Calculated properties

When Mn at the Σ11 (332)[1-10] symmetric tilt grain boundary in bcc Mo (most stable interstitial site, one solute atom per 0.93 nm²) is calculated with r2SCAN (remark: this method missed its lab check), the dopant or impurity segregation energy, bulk Mo substitutional site as zero (negative if trapped) is 0.72 eV.